First-principles data

Compound	System	Method	Remark	Result
amorphous InGaZnO4 of low density (4.75 g/cm³)	O atom (bonded to 1 In and 2 Ga; 2.76 Å from the defect) at an O vacancy holding one H (charge -1; as H on metal; the missing O was bonded to 2 In and 1 Ga; nearest metals Ga at 1.6 Å, In at 2.3 Å, Ga at 3.3 Å, In at 3.6 Å and In at 3.7 Å)	HSE06 on r2SCAN geometries	such values missed their lab check; a learned potential made the glass; metals trap two of the electrons, and in HSE06 such forms are almost never as stable as charge +1	¹⁷O quadrupolar coupling constant C_Q 5.62 MHz
amorphous oxide of In and Zn in the atomic ratio 1:1	O atom (bonded to 2 In and 2 Zn at 1.87 to 2.40 Å), quenched, defect-free, sample ID 1	LAK on r2SCAN geometries	such values missed their lab check; a learned potential made the glass	¹⁷O quadrupolar coupling constant C_Q -1.73 MHz
amorphous mixed oxide of indium, gallium and zinc in the atomic proportions 5:1:6	O atom (bonded to 2 In, 1 Ga and 1 Zn; 3.27 Å from the defect) at an O vacancy holding one H (charge +1; as H on metal; the missing O was bonded to 4 In; nearest metals In at 1.9 Å, In at 2.3 Å, In at 2.3 Å, In at 2.4 Å and In at 3.8 Å)	HSE06 on r2SCAN geometries	such values missed their lab check; a learned potential made the glass; the sign means little, as η is near 1	¹⁷O quadrupolar coupling constant C_Q 2.59 MHz
amorphous oxide of In and Zn in the atomic ratio 1:3	O atom (bonded to 4 Zn at 1.91 to 2.00 Å), quenched, defect-free, sample ID 2	r2SCAN with semicore states	such values missed their lab check; a learned potential made the glass	¹⁷O quadrupolar coupling constant C_Q -1.21 MHz
amorphous mixed oxide of indium, gallium and zinc in the atomic proportions 5:1:3	O atom (bonded to 2 In and 1 Ga; 2.87 Å from the defect) at an O vacancy holding two H (charge 0; as two H on metals; the missing O was bonded to 2 In and 1 Zn; nearest metals In at 2.1 Å, In at 2.1 Å, Zn at 2.2 Å, In at 3.2 Å and Zn at 3.2 Å)	r2SCAN meta-GGA	such values missed their lab check; a learned potential made the glass; the sign means little, as η is near 1	¹⁷O quadrupolar coupling constant C_Q 3.98 MHz; asymmetry parameter of the nuclear quadrupole interaction 0.94
In2O3 with an amorphous structure	O atom (bonded to 3 In; 3.13 Å from the defect) at interstitial H (charge -1; as a hydroxyl; nearest metals In at 2.3 Å, In at 2.6 Å, In at 2.7 Å, In at 2.8 Å and In at 3.0 Å)	LAK on r2SCAN geometries	such values missed their lab check; a learned potential made the glass; it may ionize in a larger cell; metals trap two of the electrons, and in HSE06 such forms are almost never as stable as charge +1; includes a lasting rearrangement of the glass	¹⁷O quadrupolar coupling constant C_Q 4.35 MHz
amorphous mixed oxide of indium, gallium and zinc in the atomic proportions 1:3:6	O atom (bonded to 1 Ga and 3 Zn; 2.88 Å from the defect) at an O vacancy holding one H (charge +1; as H on metal; the missing O was bonded to 1 Ga and 3 Zn; nearest metals Zn at 1.8 Å, Zn at 1.9 Å, Zn at 2.3 Å, Ga at 2.8 Å and Zn at 3.3 Å)	HSE06 on r2SCAN geometries	such values missed their lab check; a learned potential made the glass	¹⁷O quadrupolar coupling constant C_Q 3.22 MHz
amorphous oxide of In and Zn in the atomic ratio 1:2	O atom (bonded to 2 In and 2 Zn; 3.72 Å from the defect) at an O vacancy (charge +2; the missing O was bonded to 1 In and 3 Zn; nearest metals Zn at 2.0 Å, Zn at 2.2 Å, In at 2.4 Å, Zn at 2.7 Å and Zn at 3.3 Å)	HSE06 on r2SCAN geometries	such values missed their lab check; a learned potential made the glass; includes a lasting rearrangement of the glass	¹⁷O quadrupolar coupling constant C_Q -1.62 MHz
amorphous mixed oxide of indium, gallium and zinc in the atomic proportions 3:1:2	O atom (bonded to 3 In and 1 Zn at 1.96 to 2.31 Å), quenched, defect-free, sample ID 6	HSE06 on r2SCAN geometries	such values missed their lab check; a learned potential made the glass	¹⁷O quadrupolar coupling constant C_Q 2.53 MHz
amorphous mixed oxide of indium, gallium and zinc in the atomic proportions 2:1:1	O atom (neighbours Ga at 1.82 Å (which has 4 O), In at 2.13 Å (6 O), In at 2.31 Å (5 O); 2.36 Å from the defect) at an O vacancy (charge 0; the missing O was bonded to 2 Ga and 1 Zn; nearest metals Ga at 1.4 Å, Ga at 1.5 Å, Zn at 2.1 Å, Ga at 2.8 Å and Ga at 3.7 Å)	LAK on r2SCAN geometries	such values missed their lab check; a learned potential made the glass	¹⁷O quadrupolar coupling constant C_Q -3.23 MHz; asymmetry parameter of the nuclear quadrupole interaction 0.39
amorphous mixed oxide of indium, gallium and zinc in the atomic proportions 1:3:2	O atom (bonded to 1 In, 1 Ga and 2 Zn at 1.87 to 2.54 Å), quenched, defect-free, sample ID 4	LAK on r2SCAN geometries	such values missed their lab check; a learned potential made the glass	¹⁷O quadrupolar coupling constant C_Q -3.70 MHz
amorphous oxide of In and Ga in the atomic ratio 1:1	O atom (bonded to 2 In and 2 Ga; 2.88 Å from the defect) at an O vacancy holding one H (charge -1; as H on metal; the missing O was bonded to 4 In; nearest metals In at 2.1 Å, In at 2.3 Å, In at 2.3 Å, In at 2.6 Å and Ga at 3.1 Å)	LAK on r2SCAN geometries	such values missed their lab check; a learned potential made the glass; it may ionize in a larger cell; metals trap two of the electrons, and in HSE06 such forms are almost never as stable as charge +1	¹⁷O quadrupolar coupling constant C_Q -1.58 MHz